Simulation summary

When Hf2TiSiO8 in Cmm2 is calculated with r2SCAN50, the calculated band gap is 7.30 eV.
When tetragonal ScZn₂Ge in P4/mmm, tetragonal is calculated with r2SCAN meta-GGA, the calculated band gap is 0.00 eV.
When triclinic CuV₂O₆ (copper(II) metavanadate) in P1̄, triclinic is calculated with HSEsol, the calculated band gap is 3.37 eV.
When hexagonal Ti₂ZrAl₆ in P6/mmm, hexagonal is calculated with WC, the calculated band gap is 0.00 eV.
When rhombohedral GeSbSe₃ in R3̄, rhombohedral is calculated with HSEsol, the calculated band gap is 0.21 eV.
We ran HSE06 hybrid DFT on WMo2STe3Se2 in Cm (-1.5% biaxial strain in the (001) plane) and found that its calculated band gap is 1.47 eV.
We ran QSGW on triclinic ordered CaAs₀.₂₅P₂.₇₅ in P1, triclinic and found that its calculated band gap is 2.08 eV.
We ran HSE06 hybrid DFT on K2Ca2BiAs in P4mm (-0.75% biaxial strain in the (001) plane) and found that its calculated band gap is 1.62 eV.
We ran r2SCAN+D3(BJ)+SOC on trigonal Ga₆N₃PAs₂ in P31m, trigonal and found that its calculated band gap is 0.00 eV.
We ran r2SCAN+SOC on orthorhombic MnPt₂ in Immm, orthorhombic (remark: not the ground state) and found that its calculated band gap is 0.00 eV.
We ran DFT-LDA on MgPbSi2Sb4 in I-4 (remark: doubtful: it relaxed to a cell whose proportions differ from the given one's by over 8%) and found that its calculated band gap is 0.00 eV.
When trigonal ordered In₀.₅Al₀.₅Sb in P3m1, trigonal (biaxially strained by +4.5% in the (112̄0) plane, cell otherwise fixed) is calculated with HSE12s, the calculated band gap is 0.23 eV.